Compound & Symmetry & Method & Remark & Result \\
\hline
Mg2CuAlS4 & I-42m & PBEsol & - & electron effective mass m* 0.22 mₑ \\
RhAgNiAl5 & P3m1 & r2SCAN & - & cell volume per atom 15.1 Å^3/atom \\
monoclinic CrMn$_{3}$Nb$_{2}$Ru$_{6}$ & No. 12 & PBEsol & - & cell volume per atom 13.8 Å^3/atom \\
rhombohedral MgO$_{6}$SiY$_{2}$ & No. 148 & PBEsol & without LO-TO splitting & ω$_{max}$(Γ) 766 cm-1 \\